Calculated properties

a near-interface V_O–H defect in the o-Hf$_{0.5}$Zr$_{0.5}$O$_2$(100)/a-SiO$_2$ stack (within non-crystalline SiO$_2$, 1.9 Å from interface no. 1) was studied in HSE (remark: one site in one model; the passivant doesn't stay bonded at the defect; a nearby site is lower; a lower state of another sort isn't counted; this method missed its lab check), where its trap energy above the o-Hf$_{0.5}$Zr$_{0.5}$O$_2$ valence band maximum, +3/+1 transition equals 1.72 eV.

Within r²SCAN, an O vacancy near the interface of orthorhombic Hf$_{0.5}$Zr$_{0.5}$O$_2$(100) on amorphous Al$_2$O$_3$ (0.1 Å from interface 2 in a-Al$_2$O$_3$, coordinated by 2 Al, 1 Hf and 1 Zr) (remark: one site in one model; one charge is only metastable; the glass itself may hold the carrier; a broken-symmetry spin state; the same calculation in HSE06 missed its lab check) is found to have a trap energy above the o-Hf$_{0.5}$Zr$_{0.5}$O$_2$ valence band maximum, -1/-2 transition of 4.47 eV.